Computed values

Crystal, Symmetry, Method, Result
Mo3HfS7Te, P3m1, LDA, average volume per atom 18.4 Å³/atom
GaSb4P2As3, I-4m2, r²SCAN+rVV10, electronic DOS in a window of about ±0.2 eV centered on the Fermi energy 0.319 states/eV per atom